Computed values

According to r²SCAN+D4, Au substituting for Se in β-InSe (P63/mmc) (1 in 16) (remark: doubtful: the moment doesn't fit the electron count, so bands are partly filled on this k-mesh) has a net μ_spin per cell of 0.780 Bohr magnetons and a maximum spin magnetic moment on a single atom of 0.091 Bohr magnetons. At the HSE06+D3(BJ) level, a Cd substitutional on In (site 1 of 2) in In2Ga2SeTe3 (P3m1, #156) (1 out of 8) (remark: doubtful) shows a net μ_spin per cell of 0.500 Bohr magnetons and a maximum spin magnetic moment on a single atom of 0.118 Bohr magnetons. At the GGA-PBEsol level, a Ni substitutional on Cu in chalcopyrite CuBS2 (1 out of 8) shows a net μ_spin per cell of 1 Bohr magnetons and a maximum spin magnetic moment on a single atom of 0.602 Bohr magnetons. According to GGA-PBEsol, a Si substitutional on P in ε-VPO5 (Cc, #9) (1 out of 4) has a net μ_spin per cell of 1 Bohr magnetons and a maximum spin magnetic moment on a single atom of 0.075 Bohr magnetons.